Computed values

SnGe2F6 (No. 15) | r2SCAN and r2SCAN+rVV10 | static εr 17.0
Mg7Si8O22(O2) (No. 12) | DFT (r2SCAN) | isochoric specific heat capacity (298 K) 0.800 J/(g K)
NiMnF6 (No. 148), T = 300 K | r2SCAN+U | κL along a 8.3 W/m-K | κ_lat (b axis) 8.3 W/m-K | lattice thermal conductivity along the c axis 12 W/m-K
As2Se2S (C2/m), holes | HSE06 + spin-orbit coupling | S (300 K, doping 1e+18 cm⁻³) 521 μV K⁻¹ | S (300 K, doping 1e+19 cm⁻³) 326 μV K⁻¹ | S (300 K, doping 1e+20 cm⁻³) 161 μV K⁻¹ | S (300 K, doping 1e+21 cm⁻³) 55 μV K⁻¹
GeAs4Se8 (No. 216), valence-band holes | r2SCAN + spin-orbit coupling (remark: The undoped crystal's own electrons and holes change the coefficient by 10 μV/K or more up to 10¹⁸ per cm³ at 600 K and up to 10¹⁹ at 900 K, and the second set's often at heavier doping and lower temperature too. Those values, of which some even have their sign reversed, hang on the gap, and on giving electrons and holes the same relaxation time. r2SCAN usually makes a gap too narrow. HSE06 gives these bands a gap of 0.85 eV) | largest ratio of power factor to scattering time at room temperature 23 ×10¹⁰ W/(m K² s) | largest ratio of power factor to scattering time at 600 K 47 ×10¹⁰ W/(m K² s) | largest ratio of power factor to scattering time at 900 K 66 ×10¹⁰ W/(m K² s)
RbVOF3 (No. 55) | r2SCAN+U and HSE06 | vibrational frequency with the highest IR intensity 1014 1/cm | IIR of the strongest band 455 km/mol | sum of infrared (IR) band intensities 1914 km/mol | maximum polar-mode LO frequency ωLO 1063 1/cm
CrB2O6 (No. 72) | DFT (r2SCAN) (remark: has imaginary modes) | min. phonon freq. (imag. as negative) -51 1/cm | highest phonon frequency ω_max 1353 1/cm | highest long-wavelength LO phonon frequency ωLO 1353 1/cm
wurtz-kesterite Li2ZnSnSe4 | DFT (r2SCAN) | max. EO coefficient rij 3.46 pm/V | largest EO figure of merit n³r 44.4 pm/V | maximum n³r/ε with ε along the applied field 5.36 pm/V
CuMgCr4Se8 (No. 216) | DFT (r2SCAN) | average Cu vibrational frequency ωav 126 1/cm | average Mg vibrational frequency ωav 261 1/cm | average Cr vibrational frequency ωav 210 1/cm | average Se vibrational frequency ωav 153 1/cm
CuCo4GaS8 (No. 216) | DFT (r2SCAN) | Cu root mean square displacement (1D RMSD) at 298 K 0.088 angstrom | Co root mean square displacement (1D RMSD) at 298 K 0.061 angstrom | Ga root mean square displacement (1D RMSD) at 298 K 0.073 angstrom | S root mean square displacement (1D RMSD) at 298 K 0.068 angstrom
Ca4Ta6O19 (No. 197), electrons in the conduction band | r2SCAN + spin-orbit coupling | S (600 K, doping 1e+18 cm⁻³) -534 μV K⁻¹ | S (600 K, doping 1e+19 cm⁻³) -337 μV K⁻¹ | S (600 K, doping 1e+20 cm⁻³) -156 μV K⁻¹ | S (600 K, doping 1e+21 cm⁻³) -43 μV K⁻¹
BaMg2P2 (No. 164), electrons in the conduction band | HSE06 + spin-orbit coupling | largest ratio of power factor to scattering time at room temperature 14 ×10¹⁰ W/(m K² s) | largest ratio of power factor to scattering time at 600 K 38 ×10¹⁰ W/(m K² s) | largest ratio of power factor to scattering time at 900 K 65 ×10¹⁰ W/(m K² s)